First-principles data

Crystal; System; Theory; Hirshfeld atomic charge of Ru [e]; Hirshfeld charge on each H atom [e]; Hirshfeld charge on each trifluorophosphine ligand [e]; Hirshfeld spin density on Ru; per-atom H Hirshfeld spin population; Hirshfeld spin population on each trifluorophosphine ligand
gaseous RuH2(PF3)2⁻; doublet, anion of: dihydridobis(trifluorophosphine)ruthenium; ωB97X-D3(BJ); -0.06; -0.19; -0.28; 0.98; 0.00; 0.01